Computed values

- 4H-SiC, O–O complex (O_{C}–O_{i}), 4H polytype, charge +1, spin 1/2, on the hexagonal site of C, about Cs symmetry, nucleus: C with 4 Si at 1.87 to 1.89 Å, 4.68 Å from the atom with the most spin: DD-PBE0 on HSE06 geometries (remark: this charge is never the stable one) isotropic ¹³C hyperfine coupling constant 18.0 MHz, dipolar ¹³C hyperfine coupling constant T (A∥ = a_iso + 2T) 1.70 MHz, Voronoi spin population of the atom 0.018 electrons
- alpha-quartz SiO2, substitutional C impurity at the Si site (C_{Si}), charge +1, spin 1/2, about C1 symmetry, nucleus: C with 3 O at 1.27 to 1.28 Å, part of the defect, 2.48 Å from the atom with the most spin: PBEsol on HSE06 geometries isotropic ¹³C hyperfine coupling constant -0.09 MHz, dipolar ¹³C hyperfine coupling constant T (A∥ = a_iso + 2T) 0.92 MHz, Voronoi spin population of the atom -0.001 electrons
- diamond (C), substitutional Al (Al_{C}), charge 0, spin 1/2, about C3v symmetry, nucleus: C with 4 C at 1.54 Å, 2.73 Å from the atom with the most spin, mean of 3 alike: PBEsol on HSE06 geometries isotropic ¹³C hyperfine coupling constant -2.07 MHz, dipolar ¹³C hyperfine coupling constant T (A∥ = a_iso + 2T) 0.62 MHz, Voronoi spin population of the atom 0.002 electrons
- Si, C–H complex (C_{i}–H_{i}), charge 0, spin 1/2, about C1 symmetry, nucleus: C with 1 H at 1.10 Å and 3 Si at 1.84 to 1.91 Å, part of the defect, 1.84 Å from the atom with the most spin: DD-PBE0 on HSE06 geometries (remark: rough, as it's sensitive to the k-mesh) isotropic ¹³C hyperfine coupling constant 5.31 MHz, dipolar ¹³C hyperfine coupling constant T (A∥ = a_iso + 2T) 1.89 MHz
- α-Al2O3 (R-3c), C on Al's site next to interstitial O, charge +2, spin 1/2, about C1 symmetry, nucleus: C with 4 O at 1.37 to 1.41 Å, part of the defect, 2.83 Å from the atom with the most spin: PBEsol on HSE06 geometries isotropic ¹³C hyperfine coupling constant -3.70 MHz, dipolar ¹³C hyperfine coupling constant T (A∥ = a_iso + 2T) 1.17 MHz, Voronoi spin population of the atom 0.002 electrons
- beta-Si3N4 (P63/m), C–P complex (C_{N}–P_{Si}), charge -1, spin 1/2, on the N site with 3 Si at a mean 1.74 Å, about Cs symmetry, nucleus: C with 1 P at 1.71 Å and 2 Si at 1.78 Å, part of the defect, 1.71 Å from the atom with the most spin: HSE06 (remark: this charge is never the stable one) isotropic ¹³C hyperfine coupling constant -5.67 MHz, dipolar ¹³C hyperfine coupling constant T (A∥ = a_iso + 2T) 1.92 MHz, Voronoi spin population of the atom 0.019 electrons, s-projected spin magnetization within the atom's PAW sphere -0.001 electrons, integrated p spin density inside the atomic PAW sphere 0.006 electrons